P replacing Si at the (110) twin boundary in NiSi with the MnP structure, Si substitutional site, 3.3 Å off the boundary plane, 1 solute/0.68 nm² | DFT-r2SCAN (remark: not checked against measurements) | bulk-to-segregation-site energy difference for the solute, substitutional in bulk NiSi as reference (negative = exothermic segregation) 0.04 eV